Simulation summary

Formula  Space group  Case  Theory  Remark  CBM depth below vacuum [eV]
Ba₂HgS₃  Pnma  (100)-oriented surface, top layer Ba, then S (out of HgS), Ba, S, Hg (out of HgS) and S, from the bulk band edges  hybrid DFT (HSE06)  -  1.09
CaScS₂F  P4/nmm  (111)-oriented surface, top layer Ca, then S, from the bulk band edges  DFT (r2SCAN)  -  4.84
In3GaSb4  P-43m  (110) surface, ending in InGaSb2 over Sb, from the bulk band edges  hybrid DFT (HSE06)  -  4.45
silver bismuth disulfide  R3̄m  (0001)-oriented surface, top layer a half layer of Ag, then S, from the bulk band edges  DFT (r2SCAN)  -  3.76
Ag₂HgGeTe₄  I4̄  (110)-oriented surface, top layer Te, then AgHg, from the bulk band edges  hybrid DFT (HSE06)  -  5.29
KBaFeO3  Cmce  (001) surface, ending in O over Ba, from the bulk band edges  r2SCAN+U  -  1.05
AgCuInGaTe₄  I4̄  (001)-oriented surface, top layer a half layer of Te, then AgGa, from the bulk band edges  hybrid DFT (HSE06)  -  3.75
CsSmZnTe3  Cmcm  (010) surface, ending in Cs over 2 Te, from the bulk band edges  r2SCAN+rVV10  4f levels left out  1.31
Zn₃Sb₄O₆F₆  I4̄3m  (310)-oriented surface, top layer O (out of O₂F₂), then Sb, Sb, OF₂ (out of O₂F₂), ZnO₂, O₂F (out of O₂F₂) and Sb, from the bulk band edges  DFT (r2SCAN)  -  3.48
SmMg₂H₇  P4₁2₁2  (101)-oriented surface, top layer H (out of Mg₂H₃), then MgH (out of Mg₂H₃), Mg, a half layer of H and H, from the bulk band edges  hybrid DFT (HSE06)  4f levels left out  2.00
V₂Fe₃Ge₂  R3m  (011̄2)-oriented surface, top layer 2 V, then 2 Fe, from the bulk band edges  hybrid DFT (HSE06)  -  2.95
ordered WSe₁.₅S₀.₅  P6̄m2  (0001)-oriented surface, top layer Se, then W, Se, Se, W, Se and S, from the bulk band edges  hybrid DFT (HSE06)  -  4.33